Computed values

We ran r2SCAN+rVV10 on HfCl4 adsorbed on a full inhibitor layer of acetic acid (bound by AcOH + OH* → C2H3O2* + H2O; 5.6 per nm²), less one molecule per cell, on OH-covered Cu<sub>2</sub>O(100) (5.6 bridging OH per nm²), a model for native Cu oxide (slab cell with a surface area of 1.43 nm²) and found that its shortest Cl–Cu distance between the molecule and the surface (Cl in the molecule, Cu in the surface) is 2.24 Å, its nearest-neighbour distance from the molecule's Hf to inhibitor O is 2.17 Å, its shortest Hf–O distance between the molecule and the surface (Hf in the molecule, O in the surface) is 2.08 Å, its height of the precursor Hf atom above the topmost heavy atom of the undisturbed layer is -0.4 Å and its net Bader charge of the adsorbed molecule is -0.05 e.
We ran r2SCAN+rVV10 on HfCl4 adsorbed on a full inhibitor layer of benzotriazole (bound by benzotriazole → C6H4N3* + ½ H2; 4.7 per nm²), less one molecule per cell, on clean copper (111) surface (slab cell with a surface area of 1.48 nm²) (remark: the inhibitors move aside, over an unknown barrier) and found that its shortest Cl–Cu distance between the molecule and the surface (Cl in the molecule, Cu in the surface) is 2.54 Å, its nearest-neighbour distance from the molecule's Hf to inhibitor N is 2.25 Å, its height of the precursor Hf atom above the topmost heavy atom of the undisturbed layer is -2.2 Å and its net Bader charge of the adsorbed molecule is -0.06 e.